Simulation summary

Os2LuGe2 (#139) by GGA-PBEsol → bulk modulus B0 170 GPa
Pt3Ru4 (#139) by PET-OMat-S (machine-learned potential) → bulk modulus B0 264 GPa
Be8Ta3Ti (Fmmm) by GGA-PBEsol → bulk modulus B0 165 GPa
PtCo2V3 (#123) by GGA-PBEsol → bulk modulus B0 257 GPa
TiZnCu2S4 (#82) by optB88-vdW → bulk modulus B0 81 GPa
Al4Ga3PdCa2 (#115) by GGA-PBEsol → bulk modulus B0 71 GPa
Mg2TiVIr2Zn2 (P-4m2) by r²SCAN → bulk modulus B0 155 GPa
Al3CoRu2 (#123) by r²SCAN → bulk modulus B0 211 GPa
SiN (#58) by r²SCAN → bulk modulus B0 169 GPa
NiCoRu2Si4 (#65) by SevenNet-0 (machine-learned potential) → bulk modulus B0 179 GPa
CuAu7 (#69) by PET-OMat-S (machine-learned potential) → bulk modulus B0 132 GPa
CoGe2 (Cmce) by PET-OMat-S (machine-learned potential) → bulk modulus B0 123 GPa
Pb2In4RhLa2 (#139), on the lattice of La2RhIn4Ge2 by GGA-PBEsol → bulk modulus B0 108 GPa
NiPt2Fe3 (#12) by MACE-MPA-0 (machine-learned potential) → bulk modulus B0 200 GPa
AuBaF5 (#2) by GGA-PBEsol → bulk modulus B0 15 GPa
SrGeTe2 (#123) by PET-OMAD-S (machine-learned potential) → bulk modulus B0 36 GPa
ZnPtNbLi (#216) by LDA → bulk modulus B0 176 GPa
Al3GaIn3P7 (#160) by PET-OMAD-S+D3(BJ) (machine-learned potential) → bulk modulus B0 78 GPa
TlSb2 (P6/mmm) by LDA → bulk modulus B0 55 GPa
W2CoPt4Cu (P4/mmm) by EAM (force field) → bulk modulus B0 231 GPa
Cs2SCl4Br2 (I4/mmm) by LDA → bulk modulus B0 28 GPa
MnNbGaC (P-6m2) by PET-OMat-S (machine-learned potential) → bulk modulus B0 149 GPa
TaCoIrNi (Pmmm) by GGA-PBEsol → bulk modulus B0 284 GPa
Dy2La2Ge2O (#139) by SevenNet-0 (machine-learned potential) → bulk modulus B0 77 GPa
Hg4Mg3Se2Te5 (R3m) by PET-OMAD-S (machine-learned potential) → bulk modulus B0 40 GPa
Fe5BSi2 (#140) by GGA-PBEsol → bulk modulus B0 213 GPa
NbLi3S3Se (#160) by PET-OMat-S (machine-learned potential) → bulk modulus B0 11 GPa
SnHgAs2 (#8) by PET-MAD-S 1.6 (machine-learned potential) → bulk modulus B0 55 GPa
Zr2Y2S7 (#227) by GGA-PBEsol → bulk modulus B0 83 GPa
NaKFrP (#164) by HSE → bulk modulus B0 6 GPa
Ga2Hf6C (#123) by GGA-PBEsol → bulk modulus B0 135 GPa
Sn3Sb (#122) by GGA-PBEsol → bulk modulus B0 57 GPa